DFT results

At the hybrid DFT (HSE06) level, the Fe_Ga defect in corundum-type gallium(III) oxide (neutral defect with 5 unpaired electrons) shows an on-site force constant of Fe (softest direction) of 15.1 eV/Å², an on-site force constant of Fe (intermediate direction) of 18.7 eV/Å² and an on-site force constant of Fe (stiffest direction) of 18.7 eV/Å².

According to hybrid DFT (HSE06), the Fe_Si defect in beta-silicon nitride (q = -1, spin state 2S = 5) (remark: its small supercell probably lowers the symmetry) has an on-site force constant of Fe (softest direction) of 21.1 eV/Å², an on-site force constant of Fe (intermediate direction) of 23.6 eV/Å² and an on-site force constant of Fe (stiffest direction) of 27.9 eV/Å².

At the DFT-PBEsol level, Fe on C's site in 4H-SiC (P63mc) (4H polytype, quasi-cubic (k) C site, neutral, Fe relaxed off the site, like an interstitial beside a vacancy) (remark: from a small supercell, whose images affect the defect strongly) shows an on-site force constant of Fe (softest direction) of 12.1 eV/Å², an on-site force constant of Fe (intermediate direction) of 26.7 eV/Å² and an on-site force constant of Fe (stiffest direction) of 26.9 eV/Å².

At the hybrid DFT (HSE06) level, Fe on B's site in cubic BAs (F-43m) (neutral, 1 unpaired electron) (remark: rough, as its spin state depends on the k-points) shows an on-site force constant of Fe (softest direction) of 16.9 eV/Å², an on-site force constant of Fe (intermediate direction) of 16.9 eV/Å² and an on-site force constant of Fe (stiffest direction) of 21.5 eV/Å².

At the hybrid DFT (HSE06) level, the Fe_i defect in AlN (aluminum nitride) (neutral defect with 2 unpaired electrons) shows an on-site force constant of Fe (softest direction) of 10.5 eV/Å², an on-site force constant of Fe (intermediate direction) of 22.5 eV/Å² and an on-site force constant of Fe (stiffest direction) of 22.5 eV/Å².

According to DFT-PBEsol, the Fe_Ga defect in GaN (gallium nitride) (q = +1, spin state 2S = 4) (remark: its small supercell probably lowers the symmetry; from a small supercell, whose images affect the defect strongly; sensitive to a small gap between the defect's levels) has an on-site force constant of Fe (softest direction) of 12.6 eV/Å², an on-site force constant of Fe (intermediate direction) of 20.8 eV/Å² and an on-site force constant of Fe (stiffest direction) of 22.0 eV/Å².

At the DFT (r2SCAN) level, the Fe_B defect in c-boron nitride (neutral defect with 5 unpaired electrons) shows an on-site force constant of Fe (in any direction) of 34.9 eV/Å².

At the DFT (r2SCAN) level, the Fe_In defect in ZnInGaO4 (indium gallium zinc oxide) (No. 160) (ordered supercell, q = 0, 5 unpaired spins) shows an on-site force constant of Fe (softest direction) of 7.4 eV/Å², an on-site force constant of Fe (intermediate direction) of 12.9 eV/Å² and an on-site force constant of Fe (stiffest direction) of 12.9 eV/Å².

At the hybrid DFT (HSE06) level, the Fe_i defect in AlAs (aluminum arsenide) (neutral defect with 2 unpaired electrons) shows an on-site force constant of Fe (in any direction) of 3.9 eV/Å².

At the DFT (r2SCAN) level, Fe on In's site in bixbyite In2O3 (Ia-3) (S6-symmetric In site, neutral, 5 unpaired electrons) shows an on-site force constant of Fe (softest direction) of 7.7 eV/Å², an on-site force constant of Fe (intermediate direction) of 12.1 eV/Å² and an on-site force constant of Fe (stiffest direction) of 12.1 eV/Å².

At the DFT (r2SCAN) level, the Fe_In defect in InAs (indium arsenide) (neutral defect with 5 unpaired electrons) (remark: the host's gap nearly or wholly closes in this functional) shows an on-site force constant of Fe (in any direction) of 7.7 eV/Å².

According to hybrid DFT (HSE06), the Fe_i defect in Si (silicon) (q = +1, spin state 2S = 3) (remark: its small supercell probably lowers the symmetry; rough, as its electronic state depends on the k-points) has an on-site force constant of Fe (softest direction) of 4.6 eV/Å², an on-site force constant of Fe (intermediate direction) of 5.5 eV/Å² and an on-site force constant of Fe (stiffest direction) of 7.4 eV/Å².

At the hybrid DFT (HSE06) level, the Fe_i defect in Ge (germanium) (q = +1, spin state 2S = 3) (remark: rough, as its electronic state depends on the k-points; rough, as an atom is too loosely held to be harmonic) shows an on-site force constant of Fe (softest direction) of 2.7 eV/Å², an on-site force constant of Fe (intermediate direction) of 2.9 eV/Å² and an on-site force constant of Fe (stiffest direction) of 6.0 eV/Å².

At the DFT (r2SCAN) level, the Fe_Ge defect in zincblende Ge0.5Si0.5 (ordered structure, neutral charge state) shows an on-site force constant of Fe (in any direction) of 15.6 eV/Å².